DFT results

HSE06 hybrid DFT predicts that the Si–vacancy complex (Si$_{\mathrm{B}}$–V$_{\mathrm{B}}$) in c-boron nitride (charge -1, spin 1/2, about Cs symmetry, nucleus: N with 2 B at 1.47 Å and 1 Si at 1.62 Å, 2.64 Å from the atom with the most spin) has an a$_{iso}$(¹⁴N) of 5.37 MHz, an axial part b of the ¹⁴N hyperfine interaction (A∥ = a$_{iso}$ + 2b) of 1.90 MHz, a ¹⁴N nuclear quadrupole coupling constant of -2.49 MHz, an asymmetry parameter η of 0.41, a spin-up minus spin-down electron count in the atom's Voronoi cell of 0.031 electrons and a PAW-sphere s spin population of the atom of 0.002 electrons.

DD-PBE0 on HSE06 geometries predicts that the Li–Sc complex (Li$_{\mathrm{Al}}$–Sc$_{\mathrm{Al}}$) in w-aluminium nitride (charge 0, spin 1, about Cs symmetry, nucleus: N with 3 Al at 1.88 to 1.91 Å and 1 Li at 2.16 Å, with the most spin, mean of 2 alike) has an a$_{iso}$(¹⁴N) of 9.91 MHz, an axial part b of the ¹⁴N hyperfine interaction (A∥ = a$_{iso}$ + 2b) of 17.0 MHz, a ¹⁴N nuclear quadrupole coupling constant of 5.37 MHz and a spin-up minus spin-down electron count in the atom's Voronoi cell of 0.724 electrons.

HSE06 hybrid DFT predicts that the B–Mg complex (B$_{\mathrm{Si}}$–Mg$_{\mathrm{Si}}$) in beta-trisilicon tetranitride (charge -2, spin 1/2, about Cs symmetry, nucleus: N with 1 B at 1.60 Å and 2 Si at 1.72 to 1.73 Å, 2.52 Å from the atom with the most spin, mean of 2 alike) has an a$_{iso}$(¹⁴N) of 7.49 MHz, an axial part b of the ¹⁴N hyperfine interaction (A∥ = a$_{iso}$ + 2b) of 2.14 MHz, a ¹⁴N nuclear quadrupole coupling constant of -2.55 MHz, an asymmetry parameter η of 0.34, a spin-up minus spin-down electron count in the atom's Voronoi cell of 0.036 electrons and a PAW-sphere s spin population of the atom of 0.003 electrons.

PBEsol on HSE06 geometries gives the Cd–Cd complex (Cd$_{\mathrm{Ga}}$–Cd$_{\mathrm{Ga}}$) in wurtzite gallium mononitride (charge +1, spin 3/2, about C1 symmetry, nucleus: N with 3 Ga at 1.94 to 1.96 Å and 1 Cd at 2.23 Å, 3.6 Å from the atom with the most spin) an a$_{iso}$(¹⁴N) of 1.56 MHz, an axial part b of the ¹⁴N hyperfine interaction (A∥ = a$_{iso}$ + 2b) of 2.07 MHz, a ¹⁴N nuclear quadrupole coupling constant of 0.32 MHz and a spin-up minus spin-down electron count in the atom's Voronoi cell of 0.186 electrons.

DD-PBE0 on HSE06 geometries gives Al on Si's site next to P on Si's site in Si2N2O in Cmc21 (charge -1, spin 1/2, about C1 symmetry, nucleus: N with 1 P at 1.71 Å and 2 Si at 1.73 to 1.74 Å, 1.71 Å from the atom with the most spin) (remark: this charge is never the stable one) an a$_{iso}$(¹⁴N) of 14.2 MHz, an axial part b of the ¹⁴N hyperfine interaction (A∥ = a$_{iso}$ + 2b) of 1.42 MHz, a ¹⁴N nuclear quadrupole coupling constant of -3.11 MHz and a spin-up minus spin-down electron count in the atom's Voronoi cell of 0.030 electrons.

r2SCAN on HSE06 geometries predicts that the N–Si complex (N$_{\mathrm{P}}$–Si$_{\mathrm{Ga}}$) in zinc blende gallium monophosphide in #216 (charge 0, spin 1/2, about Cs symmetry, nucleus: N with 1 Si at 1.83 Å and 3 Ga at 2.12 to 2.14 Å, part of the defect, 1.83 Å from the atom with the most spin) (remark: probably depends on the cell's size; in a test radical the isotropic part was over 25% off the all-electron value) has an a$_{iso}$(¹⁴N) of 199 MHz and an axial part b of the ¹⁴N hyperfine interaction (A∥ = a$_{iso}$ + 2b) of 0.32 MHz.

HSE06 hybrid DFT gives the N–Na complex (N$_{\mathrm{O}}$–Na$_{\mathrm{Zn}}$) in wurtzite zinc monoxide (charge -1, spin 1/2, about C3v symmetry, nucleus: N with 3 Zn at 1.93 Å and 1 Na at 2.30 Å, part of the defect and with the most spin) an a$_{iso}$(¹⁴N) of 26.3 MHz, an axial part b of the ¹⁴N hyperfine interaction (A∥ = a$_{iso}$ + 2b) of 38.5 MHz, a ¹⁴N nuclear quadrupole coupling constant of 5.17 MHz, an asymmetry parameter η of 0.00, a spin-up minus spin-down electron count in the atom's Voronoi cell of 0.851 electrons and a PAW-sphere s spin population of the atom of 0.020 electrons.

HSE06 hybrid DFT gives the N–Ti complex (N$_{\mathrm{O}}$–Ti$_{\mathrm{Hf}}$) in ordered Hf$_{0.5}$Zr$_{0.5}$O$_2$ in #7 (polar orthorhombic phase, Hf and Zr in alternate (001) planes, charge 0, spin 1/2, on the O site with 2 Hf and 1 Zr at a mean 2.11 Å, about C1 symmetry, nucleus: N with 1 Ti at 1.94 Å, 1 Hf at 2.26 Å and 1 Zr at 2.29 Å, part of the defect and with the most spin) (remark: this charge is never the stable one) an a$_{iso}$(¹⁴N) of 21.0 MHz, an axial part b of the ¹⁴N hyperfine interaction (A∥ = a$_{iso}$ + 2b) of 36.7 MHz, a ¹⁴N nuclear quadrupole coupling constant of 5.50 MHz, an asymmetry parameter η of 0.08, a spin-up minus spin-down electron count in the atom's Voronoi cell of 0.846 electrons and a PAW-sphere s spin population of the atom of 0.018 electrons.